Calculated properties

[vdW-DF-C09] BaCaIr2O8 (space group C2, no. 5) (remark: doubtful: it includes the strain energy of another functional's geometry): enthalpy of mixing ΔH_mix from the C2/c end members BaIrO4 and CaIrO4 = 23.25 meV/atom